Simulation summary

We ran PBEsol on AlBSb₂ (P4̄m2) and found that its minimum optical phonon frequency ω_min at the Γ point (imaginary modes negative) is 43.91 cm^-1.
When Na₂LiTlI₄ (Cmmm) is calculated with r2SCAN, the mean atomic volume is 34.6 Å³/atom.
When ScAlO₃ (Pmc2₁) is calculated with PBEsol, the hole effective mass mh* harmonically averaged over directions is 0.978 m₀, the Hill-averaged shear modulus GH is 90.06 GPa, the Hill Young's modulus EH is 234.6 GPa, the ν (Hill average) is 0.302 and the longitudinal sound velocity vl (polycrystalline) is 8.943 km/s. In experiments on ScAlO3 (Pnma), the longitudinal speed of sound is 9.25 km/s (polycrystal, bulk density 4.15 g/cm3). In experiments on ScAlO3 (perovskite, Pnma), the shear modulus is 140 GPa (isotropic aggregate).
We ran PBEsol on NiCu2 (C2/m) (on the lattice of PtCu2) (remark: without LO-TO splitting) and found that its maximum zone-center phonon frequency (no LO-TO splitting) is 199 cm^-1.
We ran r2SCAN on In3NAs2 (P3m1) (+2% biaxial strain in the (10-10) plane) and found that its mean atomic volume is 24.4 Å³/atom.
We ran AM05 on V₃B₄ (Immm) (ε_[100] = -2%, uniaxial) and found that its density of states N(E) averaged over approximately EF ± 0.2 eV is 0.412 states/eV per atom.
When wolframite-type MgMoO4 (P2/c) (-3.6% biaxial strain in the (001) plane) is calculated with PET-OMat-S (machine-learned potential), the energy relative to the unstrained structure is 22.49 meV/atom and the ⟨σ∥⟩ (tension positive) is -9.548 GPa.
When BaSrTe2 (R3m) is calculated with RPA@r2SCAN, the enthalpy of formation is -1.99 eV atom⁻¹.
When BeCd₄Se₃Te₂ (Imm2) (cell parameters taken from BeZn₄Se₃Te₂) is calculated with HSE06, the calculated bandgap energy is 1.91 eV.
We ran r2SCAN on Hf₆NbCr₂In₃ (Cmmm) and found that its enthalpy of formation is -0.08 eV atom⁻¹.
When SrSbBiO₆ (P312) (uniaxial [112̄0] strain of +3%, laterally clamped) is calculated with r2SCAN, the minimum optical phonon frequency ω_min at the Γ point (imaginary modes negative) is 107.8 cm^-1, the mean electronic dielectric constant ε∞ is 3.738 and the isotropically averaged refractive index n(λ → ∞) is 1.933.
When NbPd₂ (Cmcm) (cell parameters taken from NbNi₂) is calculated with LDA, the density of states N(E) averaged over approximately EF ± 0.2 eV is 0.699 states/eV per atom.
When W2Nb2Si7Ge (I4mm) is calculated with PET-MAD-S 1.6 (machine-learned potential), the minimum optical phonon frequency ω_min at the Γ point (imaginary modes negative) is 147.2 cm^-1.
We ran rev-vdW-DF2 on GeSiO4 (I41md) and found that its calculated Eg (direct) is 3.256 eV.
We ran PBEsol on Mg₂CdZnO₄ (P4̄m2) and found that its enthalpy of formation is -1.93 eV atom⁻¹.
When Y₅InN₆ (P2/m) is calculated with r2SCAN+D3(BJ) (remark: doubtful: it includes the strain energy of another functional's geometry), the enthalpy of formation is -1.70 eV atom⁻¹.
When tetragonal scheelite BiVO₄ (I4₁/a) (-1.5% isotropic strain within the (110) plane) is calculated with PET-OMAD-S+D3(BJ) (machine-learned potential), the energy relative to the unstrained structure is 3.505 meV/atom and the ⟨σ∥⟩ (tension positive) is -3.051 GPa.
We ran r2SCAN on K₂TlVSe₄ (I4̄2m) (uniaxial [001] strain of +2%, laterally clamped) and found that its minimum optical phonon frequency ω_min at the Γ point (imaginary modes negative) is 41.32 cm^-1.
When SnCoGe (F4̄3m) is calculated with LDA (remark: without LO-TO splitting), the maximum zone-center phonon frequency (no LO-TO splitting) is 211 cm^-1.
We ran r2SCAN on CsAuCdSe₂ (Cmme) (+1.5% biaxial (001) strain at constant perpendicular cell length) and found that its calculated Eg (direct) is 2.601 eV.
We ran r2SCAN on CaRhAl₄Si₂ (P4/mmm) and found that its density of states N(E) averaged over approximately EF ± 0.2 eV is 0.174 states/eV per atom.
When Be₄CdTe₅ (I4̄m2) (ε_[001] = +0.8%, uniaxial) is calculated with HSE06 (remark: without LO-TO splitting), the maximum zone-center phonon frequency (no LO-TO splitting) is 522 cm^-1.
When SrCd₂TeO₆ (R3̄) is calculated with PBEsol (remark: without LO-TO splitting), the maximum zone-center phonon frequency (no LO-TO splitting) is 690 cm^-1.
When Be2Mg2STe3 (P-4m2) is calculated with r2SCAN (remark: doubtful), the hole effective mass mh* harmonically averaged over directions is 0.455 m₀.